Simulation summary

Within HSE06, LiSrAs (P4/nmm) (using the LiSrP cell parameters) is found to have a computed energy band gap of 1.28 eV.

Within PBEsol, Cu2Zn3 (R-3m) (on the lattice of Pd2Zn3) is found to have a computed energy band gap of 0.00 eV.